Calculated properties

V4Mn3Cu (space group Pmma), (001) surface, slab: large | learned potential, on a structure that it relaxed and DFT didn't | adsorption energy of H by a learned potential, on a structure that it relaxed and DFT didn't -0.30 eV | adsorption energy of S by a learned potential, on a structure that it relaxed and DFT didn't -1.75 eV | adsorption energy of H less that of S by a learned potential, on a structure that it relaxed and DFT didn't 1.45 eV
C11b NbSi2, (110)-oriented surface, slab: large | learned potential, on a structure that it relaxed and DFT didn't | adsorption energy of H by a learned potential, on a structure that it relaxed and DFT didn't -0.12 eV
Hf2TaC3 (space group Immm), (001)-oriented surface | learned potential, on a structure that it relaxed and DFT didn't | adsorption energy of H by a learned potential, on a structure that it relaxed and DFT didn't -0.01 eV
Mo4Zn3Al8Si (space group P4/mmm), (101)-oriented surface | learned potential, on a structure that it relaxed and DFT didn't | adsorption energy of H by a learned potential, on a structure that it relaxed and DFT didn't -0.56 eV | adsorption energy of N by a learned potential, on a structure that it relaxed and DFT didn't -0.98 eV | adsorption energy of H less that of N by a learned potential, on a structure that it relaxed and DFT didn't 0.42 eV